DFT results

With ωB97X-D3(BJ), we obtain for gaseous NbI5⁻ (doublet, anion of: niobium pentaiodide) a shortest distance from the central niobium atom to a ligand iodine atom of 2.640 Å, a center-to-ligand d_max(Nb–I) of 2.717 Å, a smallest angle subtended at niobium by two bonded iodine atoms of 89 deg and a widest angle at niobium between two Nb–I bonds of 177 deg.